{"formula": "trigonal In₂Al₄As₃Sb₃", "sg": "#156", "case": "neutral point defect Al_Sb (site 2 of 3), 48 atoms per supercell", "xc": "EV93", "remark": "doubtful", "net spin moment of the cell [μB]": 0.181, "largest spin moment on one atom [μB]": 0.015}